Computed values

Calculations on Br bound to the Ir vacancy in orthorhombic IrSi (#62) with r²SCAN (remark: not checked against measurements; the lowest interstitial has a host atom off its site, which may take a high barrier to reach; the small cell strains the interstitial, raising its energy) yield a log10 of the vacancy-to-host-atom ratio at which half of the bromine is trapped at 100 °C of -45.7, a log10 of the vacancy-to-host-atom ratio at which half of the bromine is trapped at 400 °C of -25.0 and a log10 of the vacancy-to-host-atom ratio at which half of the bromine is trapped at 800 °C of -15.5.